Fe2CrMoO8 (C2/m)
functional: r2SCAN
magnetic moment: 0.67 μ_B/atom

RhPtO4 (Cmmm)
functional: LDA
remark: doubtful: the average over energy may be far from the value at the Fermi level itself, and can even change the other way
density of states within about 0.2 eV of the Fermi energy: 0.668 states/eV per atom

Ba2ScNbO6 (P4/mmm)
functional: SevenNet-0 (machine-learned potential)
formation energy per atom: -3.07 eV/atom

tetragonal NaNbO3 (P4/mbm)
functional: PBEsol
remark: doubtful
direction-averaged hole mass mh (harmonic mean): 1.633 m_e

rocksalt NdS, +2.4% uniaxial strain parallel to [001]
functional: PBE
magnetic moment: 1.84 μ_B/atom

Ga4AlSbAs4 (R3m)
functional: SevenNet-0 (machine-learned potential)
elastic stiffness c44: 18.50 GPa
ν_VRH: 0.314
HV (empirical estimate): 3.402 GPa
polycrystalline longitudinal sound velocity: 4.137 km/s
transverse wave speed cT in a polycrystalline solid: 2.152 km/s
Debye temperature (elastic): 245.8 K

SrHfFe2Ga10 (Pmmm)
functional: MACE-MPA-0 (machine-learned potential)
minimum optical phonon frequency ω_min at the Γ point (imaginary modes negative): 42.51 cm^-1

GaVO4 (Cmmm)
functional: PBE
transverse wave speed cT in a polycrystalline solid: 4.258 km/s
Debye temperature (elastic): 650.6 K

cubic CsPbF3 (Pm-3m), -1.5% uniaxial strain along [001]
functional: HSE06
calculated VBM–CBM gap: 3.62 eV

HfNBr, sheet
functional: PBE
average distance from each atom to its closest neighbor: 2.386 Å
thickness between the outermost atoms: 6.559 Å
a-axis lattice constant: 3.625 Å
mean bond length between the Br site and its 12 nearest neighbours: 3.333 Å

fluorite-type CoSi2 (Fm-3m), at 6 GPa
functional: PBE
remark: without LO-TO splitting
highest-frequency Γ mode without LO–TO splitting: 351 cm^-1

Pb3HfTi2O9 (P4mm)
functional: PBEsol
atomic volume: 12.9 Å³ per atom

NaLiCu2O2 (Immm)
functional: r2SCAN
atomic volume: 13.3 Å³ per atom

Sr2ZnMoO6 (Fm-3m), +2% uniaxial strain along [001]
functional: PBE
elastic strain energy: 1.876 meV/atom
uniaxial tensile stress (negative in compression): 2.486 GPa

NbWS3Se (P3m1), biaxially strained by +2% in the (0001) plane
functional: LDA (VWN)
density of states within about 0.2 eV of the Fermi energy: 0.468 states/eV per atom

FeCoGe2 (P2_1)
functional: LDA
remark: doubtful: it includes the strain energy of another functional's geometry
formation energy per atom: -0.23 eV/atom

ordered W0.5Mo0.5 (Cmmm), biaxially strained by +1.5% in the (010) plane
functional: PET-OMAD-S (machine-learned potential)
atomic volume: 15.8 Å³ per atom

Ba2AuSbTe4 (Pmmm)
functional: LAK
remark: doubtful
density of states within about 0.2 eV of the Fermi energy: 0.241 states/eV per atom

MoReSe4, 2D sheet
functional: PBEsol
density of states within about 0.2 eV of the Fermi energy: 0.490 states/eV per atom

In2Ga3BN6 (P3m1)
functional: PBEsol
calculated minimum direct energy gap: 0.652 eV

NiSe (P4_2/mmc), +3% axial strain along [001] at fixed cross-section
functional: r2SCAN
remark: doubtful: the average over energy may be far from the value at the Fermi level itself, and can even change the other way
density of states within about 0.2 eV of the Fermi energy: 0.622 states/eV per atom

RuCu2 (I4/mmm)
functional: SevenNet-0 (machine-learned potential)
atomic volume: 12.7 Å³ per atom

Pd2PtCo3O6 (C2/m), biaxially strained by +1.5% in the (010) plane
functional: PBEsol
atomic volume: 10.3 Å³ per atom

Sc2Y2AlN5 (C2/m)
functional: MACE-MPA-0+D3(BJ) (machine-learned potential)
remark: without LO-TO splitting
highest-frequency Γ mode without LO–TO splitting: 621 cm^-1